DFT results

When BiGa4S8Sb3 (R-3m) is calculated with PBEsol, the alloy formation enthalpy from the R-3m parent compounds GaBiS2 and GaSbS2 is 1.644 meV atom⁻¹.
When Bi3Ga4S8Sb (R-3m) is calculated with PBEsol, the alloy formation enthalpy from the R-3m parent compounds GaBiS2 and GaSbS2 is 1.587 meV atom⁻¹.